DFT results

K2InIO6 (space group Fm-3m) / r²SCAN / shear modulus 80 GPa / Young's modulus 201 GPa
ordered ZnTe0.75Se0.25 (space group P-43m) / DD-r²SCANH with spin-orbit coupling / difference between the lowest direct and fundamental band gaps (E_dir − Eg) in DD-r2SCANH 0.00 eV
BaMg2Cu9 (space group R-3m) / r²SCAN / net spin moment 0.00 μ_B/atom
Y3NiSi3 (space group Imm2) / r²SCAN / crystal density 4.77 g/cc / E_hull (compound itself excluded from the hull) 52 meV per atom / cohesive energy 5.28 eV per atom / total density of states (TDOS) at EF 0.53 per eV per atom
ordered Sn0.125Ge0.75Si0.125 (space group R3m) / r²SCAN+rVV10 / crystal density 5.10 g/cc / E_hull (compound itself excluded from the hull) 49 meV per atom / cohesive energy 4.03 eV per atom
ThHfO4(010) surface (space group C2/c), against: InP / band alignment (HSE06, as a correction to r²SCAN) (remark: about 0.4 eV less on a face of like energy) / HSE06 barrier min(Φe, Φh) for injection from InP at the most stable surface 2.32 eV
MgPH (space group C2) / HSE / formation energy per atom -0.44 eV per atom
Mg2GeSeBrCl3 (space group P-3m1) / r²SCAN / crystal density 3.10 g/cc / E_hull (compound itself excluded from the hull) 27 meV per atom / cohesive energy 3.45 eV per atom